DFT results

| compound | system | functional | remark | band position (harmonic approximation) [cm⁻¹] |
|---|---|---|---|---|
| (101)-oriented alpha-cristobalite SiO2 with 4.9 Q3 Si-OH surface sites per nm² | band of the symmetric N-C stretch of CH3 bonded to N (mixed with the N-N stretch of NH bonded to Hf and N; one mode per cell) at the reacting site after the step O-HfCl3* + Me2NNH2 → O-HfCl2(NHNMe2)* + HCl (earlier: HfCl4 binds at O-H and loses Cl as HCl), 1.6 nm² supercell | DFT-PBEsol | such values missed their lab check in r2SCAN+rVV10; the product may have lower forms | 830 |